Simulation summary

| Crystal | Space group | System | Functional | Remark | a_iso(²⁷Al) [MHz] | ²⁷Al anisotropic hyperfine constant b (A∥ = a + 2b) [MHz] |
|---|---|---|---|---|---|---|
| AlN | - | complex formed by a substitutional Si impurity at the Al site and the N vacancy, charge -1, spin 1/2, about Cs symmetry, nucleus: Al with 3 N at 1.93 to 1.95 Å, 2.71 Å from the atom with the most spin, mean of 2 alike | DD-PBE0 on HSE06 geometries | the isotropic part lacks core polarization | 313 | 18.7 |
| alpha-Al2O3 | R-3c | C on Al's site next to Zn on Al's site, charge +1, spin 1/2, about C1 symmetry, nucleus: Al with 6 O at 1.86 to 1.96 Å, 1.91 Å from the atom with the most spin | r²SCAN on HSE06 geometries | the isotropic part lacks core polarization | -15.4 | 0.80 |